Simulation summary

an O vacancy near the interface of amorphous HfO2 on one-layer WSe2 (z = 3.5 Å into a-HfO2 (z = 0 at interface 2), bonding neighbors: 4 Hf) was studied in TASK (remark: one site in one model; one charge is only metastable; a lower structure may be missing; the same calculation in HSE06 missed its lab check), where its +2/0 transition energy above the valence-band top of single-layer WSe2 equals 1.99 eV.